The etch step (*O)SiF3 + COF2(g) → *OCOF + SiF4(g) (COF2 breaking the last Si-O back bond; once the site has reacted with 2 HF) on SiO2 (amorphous, F coverage 4.1 nm⁻²) (reacting Si initially has nearest neighbors F at 1.56, 1.57 and 1.57 Å and O at 1.60 Å and loses its bond to the one at 1.60 Å, 1.45 nm² cell) was studied in RPBE//r2SCAN+rVV10 (remark: r2SCAN+rVV10 missed its lab check on barriers; one patch of a glass that a learned potential made; one site of one small amorphous model; the surface is metastable, as it has a lower form), where its activation barrier (from the adsorbed state) equals 3.32 eV, its transition-state energy (relative to the separated reactants) equals 3.26 eV and its reverse barrier (from the adsorbed products) equals 3.00 eV.